Computed values

Crystal  Space group  Case  Theory  Result
AuBiS2  R-3m  +0.75% biaxial strain in the (0001) plane  DFT-HSE06  calculated smallest direct gap 2.258 eV; energy relative to the unstrained cell 0.541 meV/atom; mean in-plane stress, positive in tension 0.400 GPa
orthorhombic Cd<sub>2</sub>OSe  Pnma  -  DFT-PBEsol  volume 20 Å³/atom
GdVO4  P2/c  on the lattice of GdTaO4  DFT-PBEsol  mean distance to the nearest neighbour 1.873 Å; mean distance from the V site to its 6 nearest neighbours 1.976 Å
monoclinic NaS<sub>2</sub>F<sub>2</sub>  C2/m  -  DFT-PBEsol  lowest optical phonon at the zone centre (negative if imaginary) -77.54 cm⁻¹